Simulation summary

[r²SCAN+rVV10] AgBOS (P2₁, #4): net spin moment = 0.00 μ_B/atom
[DFT-r2SCAN] Ta₃In₃C₂ (P3̄m1, #164): net spin moment = 0.00 μ_B/atom
[r²SCAN+rVV10] CsAlF₄ (P4/mbm, #127): net spin moment = 0.00 μ_B/atom
[HSEsol] Sb₂SiO₅ (Cmc2₁, #36): net spin moment = 0.00 μ_B/atom
[rev-vdW-DF2] AlSbO₃ (R3̄, #148): net spin moment = 0.00 μ_B/atom
[r²SCAN+rVV10] Ba3AlO3NH2 (Fmm2): net spin moment = 0.00 μ_B/atom
[r²SCAN+rVV10] RuTe7S4O28 (P1) (remark: the magnetic order is undecided): net spin moment = 0.05 μ_B/atom
[r²SCAN+rVV10] Hg₂SnSe₄ (I4̄, #82): net spin moment = 0.00 μ_B/atom
[DFT-r2SCAN] Zr₂CuBi₃ (P4̄m2, #115): net spin moment = 0.00 μ_B/atom
[r²SCAN+rVV10] Sr₈Zn₄Ta₃SbO₂₀F₄ (P1̄, #2): net spin moment = 0.00 μ_B/atom
[DFT-r2SCAN] TaRuTe4 (C2/m): net spin moment = 0.00 μ_B/atom
[DFT-r2SCAN] NaSr₄Ca₁₀B₅N₁₅ (P4/m, #83) (remark: the magnetic order is undecided): net spin moment = 0.03 μ_B/atom
[DFT-r2SCAN] Ta₂WSn (P4/nmm, #129): net spin moment = 0.00 μ_B/atom
[DFT-r2SCAN] Pr8CoV3O16(AsO4)4 (I-42m) (remark: 4f moments left out): net spin moment = 0.08 μ_B/atom
[DFT-r2SCAN] (NH4)3MgZn4In2F15 (C2): net spin moment = 0.00 μ_B/atom
[DFT-r2SCAN] Hf₆Pd₈Al₃Sn₃ (P4̄m2, #115): net spin moment = 0.00 μ_B/atom
[r²SCAN+rVV10] Ca₄N₂Cl (R3̄m, #166): net spin moment = 0.00 μ_B/atom
[DFT-r2SCAN] Sc2RuPd (Pmma): net spin moment = 0.00 μ_B/atom
[DFT-HSE06] LiAs₃O₈ (P2₁/c, #14): net spin moment = 0.00 μ_B/atom
[DFT-r2SCAN] Sr₂BiRuO₆ (C2/m, #12): net spin moment = 0.00 μ_B/atom
[DFT-r2SCAN] Ce₃ON₃ (I4̄3m, #217): net spin moment = 0.14 μ_B/atom
[DFT-r2SCAN] TiTcGe (P6̄2m, #189): net spin moment = 0.00 μ_B/atom
[DFT-r2SCAN] Ta3AsS3 (P63/m): net spin moment = 0.00 μ_B/atom
[DFT-r2SCAN] Ra₃GaN₃ (P6₃/m, #176): net spin moment = 0.00 μ_B/atom